Crystal & Space group & System & Functional & Remark & Surface energy [J/m2] \\
\hline
In3AsSb2 & I-4m2 & (100) surface, 9.0 Å film & WC & doubtful: it includes the strain energy of another functional's geometry & 0.43 \\
MgSiO$_{3}$(100) slab & C2/m & thickness t = 20.7 Å & PET-OMat-S+D3(BJ) (machine-learned potential) & - & 1.29 \\
Ce$_{2}$BiO$_{2}$ (cerium bismuth oxide) & I4/mmm & (101)-oriented surface, thickness t = 3.8 Å & DFT-PBEsol & - & 0.91 \\
ordered Rb$_{3}$P$_{0.5}$As$_{0.5}$(11$\bar{2}$0) slab & P$\bar{6}$m2 & thickness t = 6.1 Å & PET-OMAD-S (machine-learned potential) & doubtful: the cells may differ in a second way, such as a distortion that only some of them made, so their differences needn't come from the stated change & 0.11 \\